First-principles data

magnesium cadmium telluride Mg$_2$CdTe$_3$ (No. 36) by r2SCAN+rVV10 → energy of formation -0.86 eV/atom
Ti9Si12Se2S (F222) by r²SCAN → energy of formation -0.76 eV/atom